DFT results

Ge4TeO11 (P-1); DFT (r2SCAN); theoretical density: 6.33 g cm⁻³; energy relative to competing phases: 59 meV/atom; cohesive energy (E_coh): 4.60 eV/atom
Be2MgO3 (Cmc21), temperature: 300; Boltzmann equation in r2SCAN; mean phonon thermal conductivity at 300 K calculated with the r2SCAN functional: 33.1 W/m·K; worst-direction phonon thermal conductivity kph at 300 K (Boltzmann transport, r2SCAN): 27.32 W/m·K; κL anisotropy (max/min) at 300 K from the r²SCAN phonon BTE: 1.44; average phonon broadening relative to mode frequency at 300 K from the BTE with the r2SCAN functional: 0.80 %; off-diagonal fraction κOD/κL at 300 K (BTE, r2SCAN): 1.38 %